ZrAl₂MgO₆ in P4/mmm, #123 was studied in r2SCAN (remark: doubtful), where its hole conductivity effective mass (directional harmonic mean) equals 0.879 m_0.
Within PBE+rVV10L, Ga₂YScN₄ in R3m, #160 is found to have a hole conductivity effective mass (directional harmonic mean) of 0.480 m_0.
ZnSiO3 in C2/m was studied in vdW-DF (remark: doubtful), where its hole conductivity effective mass (directional harmonic mean) equals 3.008 m_0.
Within PBEsol, Y₂O₃ (yttria) in P2₁/m, #11 (+1.5% biaxial strain parallel to (010), zero out-of-plane strain) is found to have a hole conductivity effective mass (directional harmonic mean) of 1.189 m_0, an elastic strain energy of 6.752 meV per atom and a mean in-plane stress (negative in compression) of 5.373 GPa.
Within PBE, Sc4GaN5 in R-3m is found to have a hole conductivity effective mass (directional harmonic mean) of 0.652 m_0.
PbTiBa₂O₆ in Fm3̄m, #225 was studied in PBE (remark: doubtful), where its hole conductivity effective mass (directional harmonic mean) equals 1.152 m_0.
Ti₂HfPb₃O₉ in Pm, #6 was studied in r2SCAN (remark: doubtful), where its hole conductivity effective mass (directional harmonic mean) equals 0.536 m_0.
Within RPBE, cubic BZO in Pm3̄m, #221 (+1.5% (001) biaxial strain) (remark: doubtful) is found to have a hole conductivity effective mass (directional harmonic mean) of 1.345 m_0.
HfSiC₂ in R3m, #160 (-3% (0001) biaxial strain) was studied in PBEsol, where its hole conductivity effective mass (directional harmonic mean) equals 1.687 m_0 and its mean in-plane stress (negative in compression) equals -11.86 GPa.
Within PBEsol, Ti₂ZrBa₃O₉ in Pmm2, #25 (-1.6% uniaxial strain parallel to [010]) (remark: doubtful) is found to have a hole conductivity effective mass (directional harmonic mean) of 1.301 m_0.
ordered Sn₀.₅Si₀.₅O₂ in I4₁md, #109 (-2.4% (001) biaxial strain) was studied in r2SCAN, where its hole conductivity effective mass (directional harmonic mean) equals 1.319 m_0, its elastic strain energy equals 15.16 meV per atom and its mean in-plane stress (negative in compression) equals -10.15 GPa.
PbBPF10 in P-62m was studied in PW91 (remark: doubtful), where its hole conductivity effective mass (directional harmonic mean) equals 5.141 m_0.
SnSiC2 in P63mc was studied in PBE+D3, where its hole conductivity effective mass (directional harmonic mean) equals 0.541 m_0, its polycrystalline shear modulus in the Voigt-Reuss-Hill approximation equals 122.5 GPa, its polycrystalline Young's modulus (Hill) equals 292.0 GPa, its C11 equals 330.7 GPa and its C12 equals 83.97 GPa.
Within PBEsol, CuAuLa₂Se₄ in Pma2, #28 (-3.6% (001) biaxial strain) (remark: doubtful: differences from other cells or methods may come from unequal k-meshes, smearings or other settings) is found to have a hole conductivity effective mass (directional harmonic mean) of 0.721 m_0.
Within PBE+D3, cubic potassium antimonide (P = 3 GPa) (remark: doubtful) is found to have a hole conductivity effective mass (directional harmonic mean) of 0.921 m_0.
VBi₂AsO₈ in I4̄, #82 (+1.6% (110) biaxial strain) was studied in PBEsol (remark: doubtful), where its hole conductivity effective mass (directional harmonic mean) equals 1.137 m_0.
A sheet of Ge2SeTe (+1% uniaxial strain in its plane, at right angles to a shortest lattice vector) was studied in LDA, where its hole conductivity effective mass (directional harmonic mean) equals 0.186 m_0.
Within non-SCC DFTB (tight binding), lonsdaleite (carbon) in P6₃/mmc, #194 (+1.6% biaxial strain parallel to (0001), zero out-of-plane strain) is found to have a hole conductivity effective mass (directional harmonic mean) of 0.586 m_0, an elastic strain energy of 12.10 meV per atom and a mean in-plane stress (negative in compression) of 20.39 GPa. In the lab, unstrained C (diamond, Fd-3m) shows a hole mass of 0.75 m_e (Hall effective mass).
Within GFN1-xTB (tight binding), GeSi₂N₄ in Pm, #6 (-2% uniaxial strain parallel to [001]) is found to have a hole conductivity effective mass (directional harmonic mean) of 2.022 m_0, an elastic strain energy of 2.747 meV per atom and a uniaxial stress (tension positive) of -3.671 GPa.
Within PBE, TiSnPb₂O₆ in P4/mmm, #123 (remark: doubtful) is found to have a hole conductivity effective mass (directional harmonic mean) of 0.526 m_0.
Within PBEsol, Ti₂ScYO₇ in C2, #5 (uniaxial ε_[100] = +2%, ε_⊥ = 0) is found to have a hole conductivity effective mass (directional harmonic mean) of 1.732 m_0, an elastic strain energy of 3.597 meV per atom and a uniaxial stress (tension positive) of 4.460 GPa.
Within PBEsol, ordered SrHf₀.₅Zr₀.₅O₃ in Pmm2, #25 (in the unit cell of Sr₂HfTiO₆) (remark: doubtful) is found to have a hole conductivity effective mass (directional harmonic mean) of 1.255 m_0.
zinc-blende gallium antimonide in F4̄3m, #216 was studied in MS2, where its hole conductivity effective mass (directional harmonic mean) equals 0.062 m_0. In the lab, it shows a hole mass of 0.4 m_e (approximate).
Within LAK, Zn₃Cd₃SSe₅ in P3m1, #156 is found to have a hole conductivity effective mass (directional harmonic mean) of 0.465 m_0.
MoSeS in C2/m was studied in LDA, where its hole conductivity effective mass (directional harmonic mean) equals 0.868 m_0.
Within PBE, O3-LCO is found to have a hole conductivity effective mass (directional harmonic mean) of 3.927 m_0.
InScO₃ in R32, #155 was studied in BLYP (remark: doubtful), where its hole conductivity effective mass (directional harmonic mean) equals 1.473 m_0.
BN (boron nitride) in P6̄m2, #187 (+1.5% (0001) biaxial strain) was studied in r2SCAN (remark: doubtful), where its hole conductivity effective mass (directional harmonic mean) equals 0.976 m_0.
Within PBE, AlGaInN₃ in Cm, #8 (remark: doubtful) is found to have a hole conductivity effective mass (directional harmonic mean) of 0.417 m_0.
Within PBE, ordered Cd₀.₅Zn₀.₅Se in P3m1, #156 is found to have a hole conductivity effective mass (directional harmonic mean) of 0.224 m_0.
Ca₂SrF₆ in I4/mmm, #139 (+2% (001) biaxial strain) was studied in PBEsol, where its hole conductivity effective mass (directional harmonic mean) equals 2.094 m_0.
Within LDA, ordered Mo₀.₂₅W₀.₇₅S₂ in Imm2, #44 (-2% (010) biaxial strain) is found to have a hole conductivity effective mass (directional harmonic mean) of 0.708 m_0, an elastic strain energy of 14.01 meV per atom and a mean in-plane stress (negative in compression) of -6.896 GPa.